{"formula": "TaNb2WSe8", "sg": "Imm2", "xc": "r2SCAN-L", "density of states within about 0.4 eV of the Fermi energy [states/eV per atom]": 0.599}
{"formula": "Zr4NO", "sg": "I4_1md", "case": "-2% uniaxial strain along [001]", "xc": "TPSS", "remark": "doubtful: the average over energy may be far from the value at the Fermi level itself, and can even change the other way", "density of states within about 0.4 eV of the Fermi energy [states/eV per atom]": 0.498}
{"formula": "C18H10Cl2Sb2O4", "sg": "P2_1/c", "xc": "r2SCAN+rVV10", "density of states within about 0.4 eV of the Fermi energy [states/eV per atom]": 0.056}
{"formula": "TaMo15", "sg": "Pm-3m", "xc": "PBEsol", "density of states within about 0.4 eV of the Fermi energy [states/eV per atom]": 0.598}
{"formula": "NbWSe5", "sg": "P2_1/m", "case": "+1.6% biaxial strain in the (100) plane", "xc": "LDA", "density of states within about 0.4 eV of the Fermi energy [states/eV per atom]": 0.218}
{"formula": "CrAu3", "sg": "Pm-3m", "case": "spins up-up-down", "xc": "LDA", "density of states within about 0.4 eV of the Fermi energy [states/eV per atom]": 0.485, "electron spin polarization in an energy window around EF [%]": 1.31, "largest atomic spin magnetic moment [μ_B]": 3.582, "E − E(FM start) [meV per Cr atom]": 21.56}
{"formula": "FeNi2Ga", "sg": "Fm-3m", "case": "spins tetrahedral", "xc": "optB86b-vdW", "density of states within about 0.4 eV of the Fermi energy [states/eV per atom]": 1.065, "largest atomic spin magnetic moment [μ_B]": 2.690, "total energy with respect to the ferromagnetically initialised state [meV per Fe atom]": 87.74}
{"formula": "Sn2Cu5S7", "sg": "C2", "xc": "HSEsol", "density of states within about 0.4 eV of the Fermi energy [states/eV per atom]": 0.290}